We ran PBEsol on an adsorbed Ir monomer on Ti(0001) stretched biaxially by 1.5% and found that its distance to the nearest Ti atom (at its lowest site) is 2.37 Å, its height above the clean surface's outermost atom (at its lowest site) is 1.62 Å and its magnitude of its Hirshfeld spin moment (at its lowest site) is 0.00 μB.

We ran r2SCAN+rVV10 on a single Sb adatom on bare TiN(100) (remark: the program warned about an electronic state) and found that its distance to the nearest Ti atom (at the easiest hop's saddle) is 2.84 Å, its height above the clean surface's outermost atom (at the easiest hop's saddle) is 2.41 Å, its Bader charge (at the easiest hop's saddle) is -0.54 e and its magnitude of its Hirshfeld spin moment (at the easiest hop's saddle) is 0.81 μB.